Calculated properties

tetragonal ZrCu2BeS4 (I-42m, #121) by SevenNet-0 (machine-learned potential) → second-order elastic constant C44 20.80 GPa, Poisson's ratio νH in the Hill approximation 0.411, aggregate compressional wave velocity VP 5.004 km s⁻¹, polycrystalline transverse sound velocity 1.948 km s⁻¹, Debye temperature from elastic constants 248.8 K
tetragonal uranium nitride chloride (P4/nmm, #129) by OFR2 → largest atomic spin magnetic moment 1.943 μB